At the r2SCAN+rVV10 level, the reaction O-H* + MoO2Cl2 → O-MoO2Cl* + HCl at a full inhibitor layer of bis(dimethylamino)dimethylsilane (bound by SiMe2(NMe2)2 + H* → SiC4H12N* + C2H7N; 1.7 per nm²) on amorphous HfO<sub>2</sub> film surface with an areal OH density of 6.7/nm² (supercell area of 1.19 nm²) (remark: not checked against measurements; a structure isn't fully relaxed; from a constrained structure, not a true saddle; one patch of a glass that a learned potential made) shows a TS energy relative to separated reactants of -0.87 eV, an activation barrier from the adsorbed state of 0.82 eV and a change in transition-state energy due to the inhibitor (inhibited − uninhibited, most favorable site on each) of 0.24 eV.

According to r2SCAN+rVV10, the reaction Hf(NMe2)4 → Hf(NMe2)3* + NMe2* (Hf(NMe2)4 = tetrakis(dimethylamido)hafnium) at a full inhibitor layer of imidazole (bound by imidazole → C3H3N2* + ½ H2; 6.1 per nm²), less one molecule per cell, on clean (110) surface of tungsten (supercell area of 1.48 nm²) (remark: not checked against measurements; the inhibitors move aside, over an unknown barrier) has a TS energy relative to separated reactants of 1.19 eV, an activation barrier from the adsorbed state of 2.39 eV, a change in transition-state energy due to the inhibitor (inhibited − uninhibited, most favorable site on each) of 4.77 eV and an energy of the adsorbed products relative to the separated reactants of 0.86 eV.